Calculated properties

r2SCAN's bands fitted to HSE06's (with spin-orbit coupling) run on copper cadmium zinc oxide (Cu4CdZnO8) [No. 119] finished: HSE06+SOC band gap of the bands used = 2.35 eV
r2SCAN's bands fitted to HSE06's (with spin-orbit coupling) run on S4 Sn5 Te1 [No. 36], temperature: 600, bands: hse06, carriers: holes, doping: 19 finished: HSE06+SOC band gap of the bands used = 0.98 eV
r2SCAN's bands fitted to HSE06's (with spin-orbit coupling) run on Y3Au3Sb4 [I-43d], temperature: 300, bands: hse06, carriers: electrons, doping: 19 finished: HSE06+SOC band gap of the bands used = 0.86 eV
r2SCAN's bands fitted to HSE06's (with spin-orbit coupling) run on Cd2Te3O8 [P1] finished: HSE06+SOC band gap of the bands used = 4.55 eV